Computed values

Compound, Case, Method, Remark, "Adsorption energy, defined as E(adsorbate/surface) − E(surface) − E(free adsorbate) [eV]"
CF2 on Co(0001) with every fcc hollow filled by H, molecularly adsorbed at 1.19 per nm², r2SCAN+rVV10, "not checked against measurements; at best metastable, as a reacted form is lower in r2SCAN+rVV10", -1.40